Computed values

We ran rSCAN on silver copper fluoride (Ag3CuF8) (R-3m) (remark: doubtful: it includes the strain energy of another functional's geometry) and found that its energy of formation is -1.41 eV/atom. When cubic double perovskite NbCrSr2O6 (FM ordering) is calculated with LDA+U, the largest spin moment on one atom is 2.749 μB. When thallium nickel scandium fluoride (TlNiScF6) (P312) is calculated with DD-RSH-CAM, the computed band gap is 8.63 eV. When Y4Al5Zn (Amm2) (+0.5% uniaxial strain along [100]) is calculated with PBEsol, the density of states within about 0.2 eV of the Fermi level is 0.789 states/eV per atom, the energy relative to the unstrained cell is 0.188 meV/atom and the uniaxial stress, positive in tension is 0.635 GPa. When GaCdPSe (R3m) is calculated with PET-OMat-S (machine-learned potential), the energy of formation is -0.44 eV/atom. When ScZrFeGe2 (C2/m) is calculated with r2SCAN+rVV10, the volume is 16.7 Å³/atom. We ran r2SCAN on Mn2Pt intermetallic (P-3m1) (at 20 GPa) and found that its net moment is 2.72 μB/atom. When Al4BAs3Sb2 (Cm) is calculated with r2SCAN, the density is 4.205 g/cm³, the mean distance to the nearest neighbour is 2.361 Å, the lattice constant a is 13.39 Å, the lattice constant b is 4.011 Å, the lattice constant c is 9.878 Å and the β of the conventional cell is 119.1 °. When CuK2Rb3AsP (R-3m) (R-3m ordered phase, 100% dissimilar pairs) is calculated with r2SCAN, the volume is 31.8 Å³/atom. When Na4SnPb3Br12 (I4/m) is calculated with MACE-MPA-0+D3(BJ) (machine-learned potential) (remark: without LO-TO splitting), the top optical phonon is 187 cm-1. We ran vdW-DF2 on lithium iodide (LiI) (P6_3/mmc) and found that its elastic Debye temperature is 160.4 K. In the lab, LiI (rocksalt, Fm-3m) shows a Debye temperature of 178 K (from elastic constants, low-temperature limit). When Hg2Mn2STe3 (R3m) is calculated with SevenNet-l3i5 (machine-learned potential) (remark: not the ground state), the shear modulus (Hill average) is 11.62 GPa, the Young's modulus (Hill average) is 31.68 GPa, the elastic constant C11 is 53.02 GPa, the elastic constant C12 is 29.43 GPa, the elastic constant C13 is 28.74 GPa and the elastic constant C33 is 70.61 GPa.